Within LDA, a (001)-oriented surface of rock-salt NpN (thickness t = 9.6 Å) is found to have an E_vac − EF of 2.89 eV.
A slab model of the (110) surface of La8PtAu2 (roughly 10 angstroms thick, using the ordered phase's crystallographic axes, outermost lanthanum atoms replaced by yttrium) was studied in HSE06, where its E_vac − EF equals 2.93 eV.
A (11-20)-oriented surface of BaMgAgGa (R3m) (thickness t = 4.7 Å) was studied in r2SCAN, where its E_vac − EF equals 3.12 eV.
Within r2SCAN+D3(BJ), a sheet of Hf2TaS3Se3 (R3) (1 layer) (remark: doubtful) is found to have an E_vac − EF of 5.01 eV.
A (001)-oriented surface of V (Pm-3n) (thickness t = 6.5 Å) was studied in PBEsol, where its E_vac − EF equals 4.38 eV. Experiment gives V (bcc, Im-3m) a work function of 4.3 eV (photoelectric emission).
A slab model of the (110) surface of Ti4RhAg (thickness ≈ 8 Å) was studied in HISS (remark: doubtful: the cells may be in different spin or electronic states, so their differences needn't come from the stated change), where its E_vac − EF equals 4.11 eV.
Within r2SCAN+D3(BJ), a 2D form of TaSSe (R3m) (thickness of 4 layers) (remark: doubtful) is found to have an E_vac − EF of 5.88 eV.
A slab model of the (110) surface of Zr3Fe2Rh (thickness ≈ 9 Å, indexed as {110} in the underlying cubic cell, Ni substituted for the outermost Fe) was studied in PBEsol, where its E_vac − EF equals 3.81 eV.
Within rev-vdW-DF2, a 2D form of HfSeTe (P-3m1) (thickness of 2 layers) (remark: doubtful) is found to have an E_vac − EF of 4.99 eV.
A (100) film of W5Mo4 (about 9 Å thick) was studied in HSEsol+SOC, where its E_vac − EF equals 4.05 eV.
A (110)-oriented surface of TiVCoAl (F-43m) (thickness t = 10.5 Å) was studied in PBEsol, where its E_vac − EF equals 4.49 eV.
A (100)-oriented surface of MgVGe (P4/nmm) (thickness t = 5.7 Å) was studied in TASK (remark: doubtful), where its E_vac − EF equals 3.56 eV.
Within PBEsol, the (010) surface of TiPd (P21/m) (13.6 Å film) is found to have an E_vac − EF of 4.28 eV.
A (100)-oriented surface of Ni4Zn (I4/m) (thickness t = 8.3 Å) was studied in PBEsol, where its E_vac − EF equals 4.62 eV.
A (100)-oriented surface of AuAg4Al (Cmmm) (thickness t = 7.8 Å) was studied in PBEsol, where its E_vac − EF equals 4.51 eV.
A (101)-oriented surface of Ti4Fe5Ga (P4/mmm) (thickness t = 8.6 Å) was studied in PBEsol, where its E_vac − EF equals 3.79 eV.
Within HSE12s, the (11-20) surface of Sc2SbTe (P63/mmc) (10.2 Å film) is found to have an E_vac − EF of 3.70 eV.
Within TASK, the (010) surface of YWO4 (Cmmm) (13.8 Å film) is found to have an E_vac − EF of 3.34 eV.
Within r2SCAN, a (110) film of VRu (about 13 Å thick, with Pt for the outermost Ru) is found to have an E_vac − EF of 4.98 eV.
A (11-20)-oriented surface of Cr4AlGeC2 (P-6m2) (thickness t = 4.3 Å) was studied in PBEsol, where its E_vac − EF equals 4.18 eV.
A (010)-oriented surface of TiMo (Pmmn) (thickness t = 8.9 Å) was studied in LDA, where its E_vac − EF equals 4.64 eV.
Within r2SCAN, a (001)-oriented surface of RhSb (Pnma) (thickness t = 6.3 Å) (remark: doubtful) is found to have an E_vac − EF of 4.66 eV.
Within LDA, a (0001)-oriented surface of Ru3Ir (P63/mmc) (thickness t = 8.6 Å) is found to have an E_vac − EF of 5.55 eV.
Within vdW-DF-cx, a (101)-oriented surface of Ta5Nb4Pt (P4/mmm) (thickness t = 9.6 Å) is found to have an E_vac − EF of 3.14 eV.
A (100)-oriented surface of Sc3SiSe (P21/m) (thickness t = 14.9 Å) was studied in HSE06, where its E_vac − EF equals 2.97 eV.
Within HSE06, a slab model of the (101) surface of FeAu4 (thickness ≈ 8 Å, indexed as {551} in the underlying cubic cell, Cu substituted for the outermost Au) is found to have an E_vac − EF of 4.63 eV.
A 2D form of WVS4 (Pmma) (thickness of 2 layers) was studied in BEEF-vdW, where its E_vac − EF equals 6.18 eV.
Within PBEsol, a (110)-oriented surface of AuCuSi (F-43m) (thickness t = 6.1 Å) is found to have an E_vac − EF of 4.74 eV.
A slab model of the (010) surface of Hf2S3 (≈11 Å thick, S → O substitution at the outermost S sites) was studied in r2SCAN, where its E_vac − EF equals 3.10 eV.
A (010)-oriented surface of TiRh2 (Cmmm) (thickness t = 11.8 Å) was studied in rev-vdW-DF2, where its E_vac − EF equals 5.04 eV.
A (100) film of Mn2ZrGe2 (about 8 Å thick (on the ordered crystal's own axes), with Ni for the outermost Mn) was studied in PBEsol, where its E_vac − EF equals 4.32 eV.
Within r2SCAN+rVV10, the (111) surface of Ni6Zn2N (Fm-3m) (12.5 Å film) is found to have an E_vac − EF of 5.36 eV.